## Ru(CO)4* + O* → Ru(CO)3* + CO2* on Ru(0001)
harmonic transition-state theory on RPBE//rev-vdW-DF2 results
remark: only an estimate, as no saddle converged
log10 of the forward rate constant in site⁻¹ s⁻¹ at 200 °C and unit coverages: -4.0
log10 of the forward rate constant in site⁻¹ s⁻¹ at 300 °C and unit coverages: -0.9
log10 of the forward rate constant in site⁻¹ s⁻¹ at 400 °C and unit coverages: 1.3
log10 of the site-normalized backward rate constant in s⁻¹ at unit coverages, 300 °C: 6.0

## corundum (aluminium oxide), Pd at the Al position (Pd_Al), net spin 2 μB at charge -1 and 1 μB at charge -2
HISS results
remark: such values missed their lab check
emission FWHM at 0 K for hole capture in charge state -2: 0.68 eV

## gaseous CF3CH2CF3, name: 1,1,1,3,3,3-hexafluoropropane
r2SCAN-D4//ωB97X-D3(BJ) results
remark: this method's mean absolute error is over its lab check's limit
vertical ionization energy: 12.89 eV

## Si DB (back bonds: 2 Ge, 1 Si) near the HfO2/SiO2/Si0.75Ge0.25(001) interface (Si0.75Ge0.25 pseudomorphic to Si), 0.6 Å into the Si0.75Ge0.25 from interface 4, the lower (001) face of Si0.75Ge0.25 against SiO2, total charge 0, reaction: Si• + H2 → Si-H + H
LC-ωPBE results
remark: one path at one site in one model; the released atom ends up bonded, not free; an end point may not be fully relaxed; the path dips below its end; the same calculation in HSE06 missed its lab check
energy of the final state with respect to the neutral dangling bond plus free H2: 1.02 eV

## amorphous InZnO_x (In/Zn = 1/2), In atom (neighbours O at 2.10, 2.16, 2.16, 2.22, 2.30 and 2.56 Å; nearest metal Zn at 3.06 Å; 4.36 Å from the defect) at interstitial H (charge 0; as H on metal; nearest metals Zn at 1.7 Å, In at 2.4 Å, Zn at 2.8 Å, In at 2.9 Å and Zn at 3.1 Å)
r²SCAN results
remark: a learned potential made the glass; the structure isn't a minimum in HSE06; this form is never the stable one in HSE06
l = 0 component of the spin population in the atom's PAW augmentation sphere: -0.002 electrons
atomic p spin population (PAW sphere): 0.000 electrons
d-orbital spin population in the atom's PAW sphere: 0.001 electrons

## the gas-phase dissociative ionization e⁻ + TaHF3 → TaF3 + H⁺ + 2 e⁻
r2SCAN-D4//ωB97X-D3(BJ) results
remark: not checked against measurements
thermodynamic energy threshold E_thr at 0 K: 16.37 eV

## a-InGaZnO (In:Ga:Zn = 5:1:3), In atom (bonded to 6 O; 2.75 Å from the defect) at interstitial H (charge +1; as a hydroxyl; nearest metals Zn at 2.4 Å, In at 2.7 Å, In at 2.9 Å, In at 2.9 Å and In at 2.9 Å)
r²SCAN results
remark: not checked against measurements; a learned potential made the glass; includes a lasting rearrangement of the glass; without the cell's charged background, about 0.2 eV higher per unit of positive charge; with the core hole its sign may differ
In 1s BE shift (initial state only) vs. mean In BE of the defect-free film: -0.18 eV
initial-state ΔBE(In 1s) vs. the same atom without the defect: 0.21 eV

## hafnium zirconate (#2), C at the O position (C_O), an ordered alloy, on the 2i site with 1 Hf + 2 Zr + 1 O neighbours at a mean 2.20 Å
r2SCAN with HSE06 band edges results
0–0 transition energy for hole capture starting from charge state +1: 2.81 eV
structural relaxation energy after a defect of charge +1 captures a hole: 1.51 eV
emission FWHM at 300 K for hole capture in charge state +1: 0.77 eV

## amorphous HfO2 with 6.7 OH per nm², reaction O-H* + Ru(dmbd)(CO)3 → O-Ru(CO)3(dmbd·H)* (Ru(dmbd)(CO)3 = tricarbonyl(2,3-dimethylbutadiene)ruthenium), 1.19 nm² cell, gas at 10 Pa
transition-state theory on r2SCAN+rVV10 results
remark: this method missed its lab check on sticking probabilities; a lower path may exist; one patch of a glass that a learned potential made; the product can fall back, so it assumes a further step that takes 1 s; with estimated vibrations
log10(r_net / s⁻¹) per site at 150 °C, competing reactions neglected: -13.8
log10(r_net / s⁻¹) per site at 250 °C, competing reactions neglected: -13.9
log10(r_net / s⁻¹) per site at 350 °C, competing reactions neglected: -14.0
log10(r_net / s⁻¹) per site at 450 °C, competing reactions neglected: -14.0

## amorphous SnO2, reaction Sn-O + HF → Sn-F + H-O of one molecule with one Sn-O bond, at one 2.05 Å bond picked as typical, with the attacked Sn bonded to 6 O, and the leaving O to 3 Sn at angles of 102° and 130° to the bond
r2SCAN on r2SCAN+rVV10 geometries results
remark: the same calculation in r2SCAN+rVV10 missed its lab check on reaction energies; a learned potential made the glass; other bonds change too; the search is unsure in glasses with a metal; the molecule falls apart with no barrier; the attacked bond doesn't fully break
ΔE_rxn (vs. free molecule + empty glass, negative = favourable): 0.49 eV

## HfO2:Sr (Pca2₁, 3.12% cation-site substitution, 1.56% of O sites vacant for charge balance), (111) film at -2% biaxial strain, one quasi-random Hf31SrO63 cell, lowest unconstrained path found for polarization reversal in 32 formula units
HSE06 on r2SCAN+rVV10 geometries results
remark: not checked against measurements
ferroelectric switching barrier: 26.7 meV per formula unit

## (101) facet of SiO2 in the α-cristobalite phase capped with 4.9 Cl per nm², surface O atom (bonded to 2 Si; 2.9 Å below the surface's top heavy atom; one of 8 alike)
r2SCAN+rVV10 results
minimum O–Si bond length: 1.61 Å
largest bond length d(O–Si): 1.62 Å